hybrid DFT (HSE06) predicts that mercury(II) metavanadate (HgV₂O₆) in Pbca, #61 has a theoretical smallest direct gap of 3.42 eV, a theoretical Eg^SOC of 3.37 eV and a theoretical minimum vertical band gap in the presence of SOC of 3.40 eV.

DFT (r2SCAN) gives La₂Pd₂Sn in P4/mbm, #127 a second-order elastic constant C11 of 110 GPa, a second-order elastic constant C12 of 58.6 GPa, a second-order elastic constant C13 of 66.4 GPa, a second-order elastic constant C33 of 113 GPa, a second-order elastic constant C44 of 34.0 GPa and a second-order elastic constant C66 of 33.4 GPa.

r2SCAN+rVV10 gives Y2H2BrCl3 in P3m1 a m* of holes parallel to the (001) plane of 2.3 m_0 and a c-axis hole effective mass of 3.1 m_0.

r2SCAN+U shifted to the HSE06 gap predicts that MnFe₂Ti₃(PO₄)₆ in P1, #1 has a n(589 nm) at 60° from the b axis of 1.89, a n at 589 nm along the indicatrix axis 54° from the crystallographic c axis of 1.91 and a refractive index at 589 nm in a direction 28° from the a axis of 1.94.

DFT (r2SCAN) gives Cs₂K₂PuO₆ in C2/m, #12 a VB1–VB2 splitting of 0.00 eV.

DFT (r2SCAN) predicts that V2Ni8As in C2/m has a ⟨q_Bader⟩(V) of 1.07 e, a ⟨q_Bader⟩(Ni) of -0.24 e and a ⟨q_Bader⟩(As) of -0.24 e.

DFT (r2SCAN) gives Fe₄NiRh₅ in P4/mmm, #123 a μ_Ni of 1.08 Bohr magnetons.

DFT (r2SCAN) predicts that Ba2AuAl4Si3 in P-4m2 has an electric field gradient Vzz at Ba of 3.07 ×10²¹ V/m², an asymmetry parameter of the electric field gradient at Ba of 0.85, a magnitude of CQ(Ba) of 17.5 MHz and a highest-frequency Ba NQR line of 9.78 MHz.

DFT (r2SCAN) predicts that Ba₃Nb₂O₂(PO₄)₄ in P1̄, #2 has a second-order elastic constant C24 of 0.0 GPa, a second-order elastic constant C25 of 5.5 GPa, a second-order elastic constant C26 of -20.2 GPa, a second-order elastic constant C34 of 0.5 GPa, a second-order elastic constant C35 of 4.9 GPa and a second-order elastic constant C36 of 0.1 GPa.

DFT (r2SCAN) predicts that EuCmO₄ in R3̄m, #166 has an E_form of -2.8 eV/atom.

r2SCAN+U gives Cs₂CuF₄ in Cmce, #64 an E above hull of 0.0 meV per atom and a calculated density of 4.95 g/cm3.

r2SCAN+rVV10 gives C₈H₁₈Cl₂N₆O₄Pt in P1̄, #2 a VB1–VB2 splitting of 0.10 eV.

DFT (r2SCAN) predicts that Y₆GaAl₂ in Immm, #71 has a volume-normalized absorption cross section of a small nanosphere in water (400–700 nm) of 22 μm²/μm³ and a volume-normalized absorption cross section of a small nanosphere in water (700–1350 nm) of 5.7 μm²/μm³.

DFT (r2SCAN) predicts that FeNiSn₄ in P4/mcc, #124 has a theoretical Eg^SOC of 0.00 eV.

r2SCAN+U gives MgMnF5 in P21/c a Mn 3d PDOS per atom integrated over occupied states of 4.7, an occupied Mn 3d band centre relative to the VBM of -3.26 eV, a F 2p PDOS per atom integrated over occupied states of 5.7 and an occupied F 2p band centre relative to the VBM of -3.33 eV.

r2SCAN shifted to the HSE06 gap predicts that CaCoHf₂N₄ in Cmcm, #63 has a theoretical absorption edge offset above Eg of 0.45 eV, a direct-transition absorption onset at α = 10 × 10⁴ cm⁻¹ of 1.62 eV, a direct absorption coefficient at 589 nm of 37 per μm and an ideal solar conversion efficiency of a 0.5 micron thick PV cell without phonon-assisted absorption of 20.3 %.